Simulation summary

- MgZnO2 (space group P4/mmm), uniaxial strain ∥ [110]: +3%: DFT (LDA) mean atomic volume 9.3 Å3/atom
- RbF2 (space group I4/mmm): PET-MAD-S 1.6 (machine-learned potential) mean atomic volume 19.1 Å3/atom
- Al4InNAs4 (space group Imm2): DFT (r2SCAN) mean atomic volume 20.9 Å3/atom
- Cu5Ag (space group F-43m): DFT-PBEsol mean atomic volume 12.6 Å3/atom